Computed values

According to SevenNet-0 (machine-learned potential), ZnTa3B8 (space group P6/mmm) (remark: without LO-TO splitting) has a highest-frequency Γ mode without LO–TO splitting of 733 1/cm. According to HSE06, In4CuAu (space group P4/mmm) ((110)-plane biaxial strain: +1%, cell clamped out of plane) has a near-Fermi-level density of states (DOS, window half-width ≈ 0.2 eV) of 0.303 states/eV per atom, an energy relative to the unstrained structure of 2.132 meV per atom and an average in-plane normal stress (+ tensile, − compressive) of 1.435 GPa. At the r²SCAN level, La3LuO6 (space group P3m1) shows a lowest zone-center optical phonon frequency (negative if imaginary) of 58.22 1/cm, a relative permittivity εr (electronic contribution, averaged over directions) of 4.417, an orientationally averaged refractive index in the long-wavelength limit of 2.102 and a birefringence (ne − no) of -0.033. According to rVV10, Cu2TeI5Br (space group P1) has a me* of 0.36 m_e.